- bixbyite In₂O₃ (Ia3̄), Mo(In)-Zn(In), charge +2, on the In site with 6 O at 2.13 to 2.23 Å, atom: Mo with 6 O at 1.81 to 2.18 Å, part of the defect: r2SCAN ΔSCF (remark: such values missed their lab check, which had only other elements; less sure, as charge may have moved towards the hole) Mo 3d core-level binding energy shift relative to substitutional Mo on the In site in charge state +3 -0.48 eV, final-state contribution to the Mo 3d core-level shift relative to Mo on the In site in charge state +3 0.01 eV